DFT results

transition-state theory on optB88-vdW//r2SCAN+rVV10 gives triisobutylaluminium adsorbed on a full inhibitor layer of butanethiol (bound by BuSH → C4H9S* + ½ H2; 6.1 per nm²) on bare W(110) (1.48 nm² cell) (remark: not checked against measurements; with estimated vibrations) a log10(k_des/s⁻¹) for molecular desorption at 150 °C of 11.6.
transition-state theory on optB88-vdW//r2SCAN+rVV10 predicts that HfCl4 adsorbed on a full inhibitor layer of p-toluidine (bound by toluidine → C7H8N* + ½ H2; 4.0 per nm²) on clean Cu(111) (cell footprint 1.48 nm²) (remark: not checked against measurements; with estimated vibrations) has a log10(k_des/s⁻¹) for molecular desorption at 150 °C of 12.2.
transition-state theory on rev-vdW-DF2//r2SCAN+rVV10 gives H2 adsorbed on β-Si3N4(0001) with 6.0 OH and 6.0 NH per nm², carrying the product of O-H* + Ru(PhEt)(Et-chd) → O-Ru(PhEt)(Et-chd·H)* (1.50 nm² cell) (remark: not checked against measurements; the slab has a lower form) a log10(k_des/s⁻¹) for molecular desorption at 150 °C of 12.8, a log10(k_des/s⁻¹) for molecular desorption at 250 °C of 12.8, a log10(k_des/s⁻¹) for molecular desorption at 350 °C of 12.8 and a log10(k_des/s⁻¹) for molecular desorption at 450 °C of 12.7.
transition-state theory on rev-vdW-DF2//r2SCAN+rVV10 predicts that tricarbonyl(trimethylenemethane)ruthenium adsorbed on a full inhibitor layer of octylphosphonic acid (bound by OctPO3H2 + OH* → PC8H18O3* + H2O; 4.1 per nm²), less one molecule per cell, on amorphous SiO2 with 4.1 OH per nm² (1.45 nm² cell) (remark: not checked against measurements; one patch of a glass that a learned potential made; the reference layer relaxed to a lower form; the slab has a lower form; with estimated vibrations) has a log10(k_des/s⁻¹) for molecular desorption at 150 °C of 12.7.
transition-state theory on HSE06-D3(BJ)//r2SCAN+rVV10 predicts that bis(ethylcyclopentadienyl)ruthenium adsorbed on a full inhibitor layer of (dimethylamino)trimethylsilane (bound by SiMe3(NMe2) + H* → SiC3H9* + C2H7N; 3.1 per nm²) on monoclinic HfO2(-111) hydroxylated to 2.3 OH/nm² at terminal sites and 2.3 OH/nm² at bridging sites (cell footprint 1.31 nm²) (remark: not checked against measurements; crowded by its periodic images; with estimated vibrations) has a log10(k_des/s⁻¹) for molecular desorption at 150 °C of 10.8 and a log10(k_des/s⁻¹) for molecular desorption at 250 °C of 12.3.
transition-state theory on HSE06-D3(BJ)//r2SCAN+rVV10 predicts that HfCl4 adsorbed on a full inhibitor layer of trimethoxy(propyl)silane (bound by Si(nPr)(OMe)3 + H* → SiC5H13O2* + CH4O; 2.0 per nm²) on amorphous TiO2 surface bearing 4.1 OH groups per nm² (cell footprint 1.46 nm²) (remark: not checked against measurements; it binds more strongly between the inhibitors; one patch of a glass that a learned potential made; with estimated vibrations) has a log10(k_des/s⁻¹) for molecular desorption at 150 °C of 0.2, a log10(k_des/s⁻¹) for molecular desorption at 250 °C of 3.6 and a log10(k_des/s⁻¹) for molecular desorption at 350 °C of 5.9.
transition-state theory on r2SCAN+rVV10 gives tricarbonyl(1,3-cyclohexadiene)ruthenium adsorbed on a full inhibitor layer of 3-hexyne (bound by hexyne → C6H9* + ½ H2; 2.8 per nm²) on bare TiN(100) surface (cell footprint 1.78 nm²) (remark: not checked against measurements; with estimated vibrations) a log10(k_des/s⁻¹) for molecular desorption at 150 °C of 12.6.
transition-state theory on rev-vdW-DF2//r2SCAN+rVV10 predicts that MoO2Cl2 adsorbed on a full inhibitor layer of butanethiol (bound by BuSH → C4H9S* + ½ H2; 5.7 per nm²) on clean Ir(111) (cell footprint 1.59 nm²) (remark: not checked against measurements; with estimated vibrations) has a log10(k_des/s⁻¹) for molecular desorption at 250 °C of 12.9.